Simulation summary

[rev-vdW-DF2] atomic Cl coadsorbed with a pre-existing Mo adlayer (17.7 atoms nm⁻²) on Si-terminated Mo3Si(110), A = 1.35 nm² (remark: this method missed its lab check on clean surfaces): adsorption energy E_ads (negative = bound) = -5.17 eV, coverage-induced change in adsorption energy from the clean surface (positive if weaker) = -1.82 eV
[rev-vdW-DF2] I* on Si-terminated CoSi2(111) with CO* preadsorbed at a coverage of 3.6 nm⁻², A = 1.12 nm² (remark: this method missed its lab check on clean surfaces): adsorption energy E_ads (negative = bound) = -2.29 eV, coverage-induced change in adsorption energy from the clean surface (positive if weaker) = 0.23 eV
[optB88-vdW//rev-vdW-DF2] CH3OH adsorbed on Ir(111) precovered with 7.8 CO per nm², 1.03 nm² cell (remark: the same calculation in rev-vdW-DF2 missed its lab check on clean surfaces; the layer rearranges into a higher form than its reference, and a lower one may exist): adsorption energy E_ads (negative = bound) = -0.46 eV, coverage-induced change in adsorption energy from the clean surface (positive if weaker) = 0.26 eV
[RPBE-D3//r2SCAN+rVV10] CH4 on GaN(10-10) capped by one F per surface Ga and one H per surface N, associative (non-dissociative) adsorption at 1.01 nm⁻² (remark: not checked against measurements): adsorption energy (negative if bound) = -0.23 eV
[RPBE//rev-vdW-DF2] SiH3Cl at Si-terminated WSi2(112) (tetragonal polymorph) precovered by 4.8 CH3 per nm², A = 1.24 nm² (remark: the same calculation in rev-vdW-DF2 missed its lab check on clean surfaces): adsorption energy E_ads (negative = bound) = 0.19 eV, coverage-induced change in adsorption energy from the clean surface (positive if weaker) = 0.05 eV
[optB88-vdW//rev-vdW-DF2] Rh(CH2CHCH2)3 on Rh(111) with 7.6 preadsorbed CO per nm², A = 1.57 nm² (remark: the same calculation in rev-vdW-DF2 missed its lab check on clean surfaces; an adsorbed state may be short-lived): adsorption energy E_ads (negative = bound) = -2.17 eV
[RPBE//rev-vdW-DF2] Al(N(CH3)2)3 adsorbed on Al-terminated RuAl(100) precovered with 1.9 acac per nm², 1.61 nm² cell, acac: acetylacetonate (remark: the same calculation in rev-vdW-DF2 missed its lab check on clean surfaces): adsorption energy E_ads (negative = bound) = 0.49 eV, coverage-induced change in adsorption energy from the clean surface (positive if weaker) = 1.64 eV
[r2SCAN+rVV10] bare m-ZrO2(001) with adsorbed CO, associative (non-dissociative) adsorption at 0.93 nm⁻² (remark: the surface is metastable, as it has a lower form; a bond of the surface opens): adsorption energy (negative if bound) = -1.37 eV
[r2SCAN+rVV10//rev-vdW-DF2] Ti(CH3)Cl3 surface species on an Al3Ti(110) slab with aluminum termination (remark: the same calculation in rev-vdW-DF2 missed its lab check): adsorption energy E_ads (negative = bound) = -2.34 eV, formation energy relative to Ti(s), CH4(g), HCl(g) and H2(g) = -5.49 eV
[r2SCAN+rVV10//rev-vdW-DF2] NbBr5 adsorbate on the silicon-terminated (10-12) face of NbSi2 already covered by 13.7 additional silicon atoms per square nanometer, A = 1.53 nm² (remark: the same calculation in rev-vdW-DF2 missed its lab check on clean surfaces; the surface itself rearranges; the layer has a lower arrangement that the search missed): adsorption energy E_ads (negative = bound) = -2.24 eV
[r2SCAN+rVV10] SiMe3Cl adsorbed on Ge(111), with one H on each top Ge atom, associative (non-dissociative) adsorption at 0.80 nm⁻² (remark: not checked against measurements): adsorption energy (negative if bound) = -0.28 eV
[rev-vdW-DF2] AlH3(N(CH3)3) adsorbed on Al/Ni-terminated NiAl(110) precovered with 1.2 iPr-dad per nm², 1.64 nm² cell, iPr-dad: 1,4-diisopropyl-1,4-diazabutadiene (remark: this method missed its lab check on clean surfaces): adsorption energy E_ads (negative = bound) = -1.78 eV
[r2SCAN+rVV10] EtOH adsorbed on Si(111), with one F on each top Si atom, associative (non-dissociative) adsorption at 0.87 nm⁻² (remark: not checked against measurements; an idealized termination): adsorption energy (negative if bound) = -0.42 eV
[ωB97M-V//r2SCAN+rVV10] MoO2Cl2 on an AlN(10-10) slab terminated by one OH per top Al atom and one H per top N atom, associative (non-dissociative) adsorption at 1.08 nm⁻² (remark: not checked against measurements; the surface is metastable, as it has a lower form): adsorption energy (negative if bound) = -1.72 eV
[HSE06-D3//r2SCAN+rVV10] SiMe3Cl adsorbed on fluorinated bixbyite In2O3(111), with 10.1 F per nm², coverage 0.56 per nm², intact (remark: not checked against measurements; one of several forms of this termination; at best metastable, as a reacted form is lower in r2SCAN+rVV10): adsorption energy (negative if bound) = -0.93 eV
[HSE06-D3//r2SCAN+rVV10] SiHMe3 adsorbed on bare bixbyite Y2O3(111), associative (non-dissociative) adsorption at 0.52 nm⁻² (remark: not checked against measurements; at best metastable, as a reacted form is lower in r2SCAN+rVV10): adsorption energy (negative if bound) = -1.09 eV
[r2SCAN+rVV10//rev-vdW-DF2] Rh(CH2CHCH2)(CO)2* on Al/Rh-terminated RhAl(110) precovered with 5.9 CH3/nm², A = 1.01 nm² (remark: the same calculation in rev-vdW-DF2 missed its lab check on clean surfaces): adsorption energy E_ads (negative = bound) = -2.67 eV, coverage-induced change in adsorption energy from the clean surface (positive if weaker) = 0.66 eV
[optB88-vdW//rev-vdW-DF2] adsorbed NO on Mo(110) with preadsorbed Cl at 8.9 atoms/nm², A = 1.12 nm² (remark: the same calculation in rev-vdW-DF2 missed its lab check on clean surfaces): adsorption energy E_ads (negative = bound) = -2.18 eV, coverage-induced change in adsorption energy from the clean surface (positive if weaker) = 1.62 eV
[rev-vdW-DF2//r2SCAN+rVV10] MoCl5 adsorbed on 4H-SiC(0001) with monolayer H termination of the top Si atoms, associative (non-dissociative) adsorption at 1.02 nm⁻² (remark: not checked against measurements; the gap nearly closes, so it's sensitive to the cell and method): adsorption energy (negative if bound) = -0.35 eV
[ωB97M-V//r2SCAN+rVV10] acetic acid adsorbed on bare amorphous HfO2, associative (non-dissociative) adsorption at 0.84 nm⁻² (remark: not checked against measurements; one small patch, and a learned potential made the glass; at best metastable, as a reacted form is lower in r2SCAN+rVV10): adsorption energy (negative if bound) = -2.02 eV
[rev-vdW-DF2//r2SCAN+rVV10] atomic N adsorbed on bare tetragonal SrTiO3(001), TiO2-ended, surface coverage 0.83 /nm² (remark: not checked against measurements; the real surface's reconstruction is left out; a bond of the surface opens): adsorption energy (negative if bound) = -2.81 eV, adsorption energy E_ads, with ½ E(N2) as the adsorbate reference = 2.35 eV
[r2SCAN+rVV10//rev-vdW-DF2] CH3 adsorbed on the Ru(10-15) surface with 1.8 preadsorbed acetylacetonate ligands per nm², 1.69 nm² cell, acac: acetylacetonate (remark: the same calculation in rev-vdW-DF2 missed its lab check on clean surfaces): adsorption energy E_ads (negative = bound) = -2.73 eV
[r2SCAN+rVV10] MeCpPtMe3 adsorbed on clean Ti(0001), associative (non-dissociative) adsorption at 0.84 nm⁻² (remark: this method missed its lab check; partly dissociated, with a bond stretched by over 18%; the slab's magnetism is unchecked; the slab's magnetism is probably much exaggerated; at best metastable, as a reacted form is lower in r2SCAN+rVV10): adsorption energy (negative if bound) = -3.30 eV
[r2SCAN+rVV10//rev-vdW-DF2] SiCl3I on the Ni/Si-terminated NiSi(010) surface (b < a < c setting) (remark: the same calculation in rev-vdW-DF2 missed its lab check): adsorption energy E_ads (negative = bound) = -0.68 eV, energy of formation from HCl(g), SiH4(g), HI(g) and H2(g) = -3.82 eV